First-principles data

1. monoclinic (P21/c) Hf0.25Zr0.75O2 with Ba on 3.12% of the cation sites and compensating vacancies on 1.56% of the O sites, stress-free, one quasi-random Zr24Hf7BaO63 cell: r²SCAN+rVV10 Q_Bader(Ba), mean 1.54 e, Q_Bader(Zr), mean 2.68 e, Q_Bader(Hf), mean 2.72 e, Q_Bader(O), mean -1.35 e
2. ZrB₂ (P6/mmm, hexagonal), Nb_{Zr} defect, chemical potentials bounded by the elemental phases or spontaneous vacancy formation, competing compounds not considered: PBEsol on r²SCAN geometries (remark: not checked against measurements; may not be converged with the cell's size) dissolution energy of Nb from bulk Nb (Zr-rich) 0.84 eV, dissolution energy of Nb from bulk Nb (B-rich) -2.41 eV
3. zinc-blende GaAs (F-43m), Se on As's site next to a vacancy of Ga, charge 0, spin 1, about Cs symmetry, nucleus: As with 4 Ga at 2.45 to 2.48 Å, 4.09 Å from the atom with the most spin, mean of 2 alike: HSE06 (remark: the ground state is unsure) quadrupole coupling constant e²qQ/h of ⁷⁵As 16.4 MHz, quadrupole asymmetry parameter 0.44, integrated spin magnetization in the atom's Voronoi volume 0.044 electrons, l = 0 projected spin population in the atom's PAW sphere 0.002 electrons, site-projected net spin of p character (PAW sphere) 0.025 electrons
4. Ir (Fm-3m, cubic), decohesion at a (111) layer of titanium atoms substituting for iridium, Γ_Ti = 3.91 nm⁻² (1 per 4 primitive 2D cells), cell charge q = 0, cleaved between atomic planes spaced by 2.22 Å: r²SCAN unrelaxed cleavage energy at full separation 5.457 J m-2
5. clean Si(001)-2×1, band of the antisymmetric Ge-H stretch of GeH2 bonded to Ge (one mode per cell) at the reacting site after the step Ge2H6(g) → Ge2H5* + H* (at neighbouring atoms of two dimers in one row (bare Si and bare Ge)), 2.4 nm² cell: r²SCAN+rVV10 (remark: the product may have lower forms) harmonic normal-mode frequency 2172 cm^-1, anharmonic vibrational frequency in the Morse approximation 2096 cm^-1, harmonic wavenumber after deuteration (H → D) 1550 cm^-1
6. α-cristobalite SiO2(101) with 4.9 single silanols per nm², band of the symmetric Si-Cl stretch of Cl bonded to Si (one mode per cell) at the reacting site after the step O-H* + Si(nPr)Cl3 → O-SiCl3* + C3H8, 1.6 nm² cell: PBEsol (remark: not checked against measurements; the product may have lower forms; less sure, as it couples to atoms that were held; rough, from few k-points) IR band intensity per simulation cell (sum over both field directions parallel to the surface) 0.4 km/mol
7. a-InGaZnO (In:Ga:Zn = 1:2:1), Zn atom (neighbours O at 1.93, 1.93 and 2.08 Å; nearest metal Ga at 2.81 Å; 2.14 Å from the defect) at an O vacancy with one H 2.0 Å away (charge 0; as H on metal; the missing O was bonded to 2 Ga and 1 Zn; the metals nearest to the vacant site are Ga at 1.6 Å, Zn at 2.1 Å, Ga at 2.3 Å, Ga at 3.1 Å and Zn at 3.1 Å): r²SCAN (remark: a learned potential made the glass; this form is never the stable one in HSE06) site-projected s spin magnetisation (PAW sphere) 0.050 electrons, spin-up minus spin-down p occupancy of the atom's PAW sphere 0.052 electrons, local d spin magnetization in the PAW sphere 0.012 electrons
8. a-GaZnO (Ga:Zn = 2:1), Ga atom (bonded to 4 O at 1.82 to 1.91 Å), defect-free quenched configuration #3: HSE06 on r²SCAN geometries (remark: such values missed their lab check; a learned potential made the glass) ⁷¹Ga quadrupole coupling C_Q (eQV_zz/h) 24.6 MHz
9. alpha-Al₂O₃, Si_{Al}-C_{Al} pair, charge +1, spin 1/2, about C3 symmetry, nucleus: C with 3 O at 1.39 Å, part of the defect and with the most spin: HSE06 smallest-magnitude principal component of the carbon-13 HFC tensor 303 MHz, A(¹³C) principal value (second largest in magnitude) 303 MHz, largest-magnitude principal value of the ¹³C hyperfine tensor 544 MHz, core polarisation term of the ¹³C isotropic HFCC -88.0 MHz
10. β-Si₃N₄(0001) surface terminated with 6.0 NH₂ and 6.0 NH per nm², band of the antisymmetric N-H stretch of weakly hydrogen-bonded NH2 bonded to Si (one mode per cell) at the reacting site before the step N-H* + B2H6 → N-B2H5* + H2, 1.5 nm² supercell: PBEsol (remark: not checked against measurements) IR intensity per cell with the field normal to the surface 7.7 km/mol
11. reconstructed clean monoclinic HfO₂(001) after O → 2 F replacement at a density of 2.8 per nm², recoil ejection of HfF2 from the surface, HfF₂ (bridging ligands included) given a 21.6 eV kick normal to and out of the surface, 4 Hf-O and 2 F-Hf bonds to the surface, Hf lying 1.21 Å below the top atom, 1.06 nm² lateral cell, 0 K, one MD run, desorbing fragment = kicked atoms with retained ligands, minus any fragments that broke loose: r²SCAN molecular dynamics backward pull on the departing fragment at 113.37 fs 3.60 eV/Å, backward pull on the departing fragment at 140.59 fs 3.56 eV/Å, backward pull on the departing fragment at 169.65 fs -0.02 eV/Å, backward pull on the departing fragment at 201.2 fs -1.58 eV/Å
12. Ga vacancy plus added H near the amorphous HfO₂/amorphous InGaZnO₄ interface, 1.0 angstroms inside the InGaZnO₄ (amorphous) from interface 1: TASK (remark: one site in one model; a metastable level in HSE06; the glass itself may hold the carrier; the defect moves or rebonds away from this site; includes a wider rearrangement of the stack; the same calculation in HSE06 missed its lab check) E(-1/-2) − E_V, with E_V of amorphous InGaZnO₄ 0.08 eV
13. near-surface F out-diffusion in C54-TiSi₂(111) (Si-terminated), axes a < b < c, 1.5 F atoms/nm², from its most stable site 2.15 to 4.3 Å deep to that up to 2.15 Å deep: BEEF-vdW on rescaled rev-vdW-DF2 geometries (remark: not checked against measurements; the clean surface is partly reconstructed; a host atom moved far off its site; a lower route may have been missed; not the effective barrier, as the route passes a lower minimum that would trap the atom) transition-state energy relative to the initial state, excluding zero-point energy 0.71 eV
14. the gas-phase ligand exchange Co(acac)2 + SiH(CH3)3 → CoH(acac) + Si(CH3)3(OC(CH3)(CHC(CH3)(O))), acac: acetylacetonate: PBE0-D3(BJ)//ωB97X-D3(BJ) (remark: not checked against measurements; the saddle lies below the separated products) 298 K activation enthalpy along the spin-quartet route from the free reactants 90.0 kJ mol⁻¹
15. amorphous Al2O3 on amorphous In3GaZn2O8, O atom (bonded to 3 Al at 1.76 to 1.90 Å; 3.4 Å from the defect's centre; 3.4 Å into the amorphous Al2O3 from the interface) at an O vacancy (charge 0; 2.1 Å into the amorphous Al2O3 from the interface) in a stack: r²SCAN ΔSCF on HSE06 geometries (remark: atoms' shifts narrowly missed their lab check; one small model of the interface) O 1s core-level shift (CLS) referenced to the same atom in the defect-free cell -0.03 eV
16. TiB2 (P6/mmm), AlB2-type structure, in tension along [0001], other stresses relaxed: r²SCAN dilatation at 1% applied strain in tension 0.7 %, dilatation at 2.5% applied strain in tension 1.8 %, dilatation at 5% applied strain in tension 3.8 %, dilatation at 7.5% applied strain in tension 5.8 %, dilatation at 10% applied strain in tension 7.8 %, dilatation at 12.5% applied strain in tension 9.9 %